Task: estimate the DFT (r2SCAN) result for RbCdInI6 (P312).
Answer: incompressibility 11 GPa

Task: estimate the r2SCAN+SOC result for triclinic HfNb4WC4 (P-1, #2).
Answer: near-Fermi-level density of states (DOS, window half-width ≈ 0.4 eV) 0.398 states/eV per atom